Simulation summary

- C6H18AlCl3N2 in Pnma: rVV10 (remark: doubtful) harmonic mean of the directional hole effective masses 2.926 m0
- MnS2 in P63mc: LDA total magnetic moment per atom 0.7 μB per atom
- Au2HgSe4Si in I-42m: r²SCAN formation energy -0.2 eV/atom
- As2Ba3Sb in P-62m, (10-10) biaxial strain, ε = -2.4%: GW (G0W0 from r2SCAN) computed minimum direct energy gap 1.338 eV
- ordered Ga0.25Sc0.5In0.25N in P2/m: WC computed Eg 1.6 eV
- CdCu4S5 in I-4: BEEF-vdW DOS within ~0.2 eV of EF 0.809 states/eV per atom
- N in P21, at 4 GPa: r2SCAN+D3(BJ) V/N 14 Å3/atom
- Pb3GeS2Se2 in Cmmm: HSE12 strong-absorption edge at α = 10 × 10⁴ cm⁻¹ 1.740 eV, reflectance R at λ = 589 nm 48.38 %, refractive index at 589 nm 5.293, k at 589 nm 1.187, refractive index at 193 nm 0.767, k at 193 nm 1.841